{"compound": "hexagonal TaN", "space_group": "P-6m2", "system": "point defect Zn_Ta", "method": "optB86b-vdW on r2SCAN geometries", "remark": "not checked against measurements", "solution energy of Zn relative to bulk Zn and bulk Ta [eV]": 4.07}
{"compound": "M-phase (P21/c) ZrO2 (-111) film with 6 layers of metal ions and vacuum on both sides", "system": "with 2 H2O taken up on each face, doped with 1 Ti for Zr per 44 Å² cell, dopants in the second cation layer", "method": "r2SCAN+rVV10", "remark": "not checked against measurements; sensitive to the arrangement of H; the k-mesh can miss a band edge", "ionisation energy at the face closer to the dopants [eV]": 6.71, "IE (face away from the dopants) [eV]": 6.52, "electron affinity Eea of the film face nearer the dopant atoms [eV]": 3.26, "E_vac − E_CBM at the far surface [eV]": 3.07, "computed E_gap (counting any surface states) [eV]": 3.45}